Calculated properties

Within PBE0-D3(BJ)//ωB97X-D3(BJ), the gas-phase ligand exchange Hf(N(CH3)2)3Cp + SiH2Cl2 → Hf(N(CH3)2)2CpCl + SiH2ClN(CH3)2 (remark: not checked against measurements) is found to have a reaction enthalpy at 298 K of -94.8 kJ/mol.
Within PW6B95-D3(BJ)//ωB97X-D3(BJ), the gas-phase addition of GeH$_4$ to rhodium mono(acetylacetonate) producing RhH(GeH$_3$)(acac) (acac: acetylacetonate) (remark: the same calculation in ωB97M-V missed its lab check on transition metals' reaction enthalpies; a ground state's spin is unsure; a species has a lower, rearranged form; the bond is only partly broken in the product) is found to have a reaction enthalpy at 298 K of -147.6 kJ/mol.
Within PBE0-D3(BJ)//ωB97X-D3(BJ), the gas-phase protolysis Ta(CH3)3Cl2 + CH3SH → Ta(CH3S)(CH3)2Cl2 + CH4 (remark: the same calculation in ωB97M-V missed its lab check on transition metals' reaction enthalpies) is found to have a reaction enthalpy at 298 K of -107.5 kJ/mol.
the insertion B(CH$_3$)$_3$(g) + SiF$_2$(g) → CH$_3$B(CH$_3$)SiF$_2$CH$_3$(g) was studied in PW6B95-D3(BJ)//ωB97X-D3(BJ), where its reaction enthalpy at 298 K equals -113.9 kJ/mol.
the gas-phase oxidative addition Ru(PhEt) + SiHCl3 → RuH(SiCl3)(PhEt) (PhEt: ethylbenzene) was studied in PBE0-D3(BJ)//ωB97X-D3(BJ) (ωB97X-V for some structures) (remark: the same calculation in ωB97M-V missed its lab check on transition metals' reaction enthalpies; an atom bridges the metal and another atom in the product), where its reaction enthalpy at 298 K equals -260.2 kJ/mol.
the gas-phase protolysis WHCp2F + HF → WCp2F2 + H2 was studied in r2SCAN-D4//ωB97X-D3(BJ) (remark: the same calculation in ωB97M-V missed its lab check on transition metals' reaction enthalpies), where its reaction enthalpy at 298 K equals -46.7 kJ/mol.
Within r2SCAN-D4//ωB97X-D3(BJ), the gas-phase abstraction Rh(MeCp)(chd) + Br → Rh(cyclo[C(CH2)CHCHCHCH])(chd) + HBr (chd: 1,3-cyclohexadiene) (remark: the same calculation in ωB97M-V missed its lab check on transition metals' reaction enthalpies) is found to have a reaction enthalpy at 298 K of -5.2 kJ/mol.
the gas-phase reaction of Ru(CH$_2$CHCHCH$_2$)(CO)$_2$ with SiH$_2$Cl$_2$ giving the oxidative-addition product Ru(CH$_2$CHCHCH$_2$)(SiH$_2$Cl)Cl(CO)$_2$ was studied in r2SCAN-D4//ωB97X-D3(BJ) (remark: the same calculation in ωB97M-V missed its lab check on transition metals' reaction enthalpies), where its reaction enthalpy at 298 K equals -54.6 kJ/mol.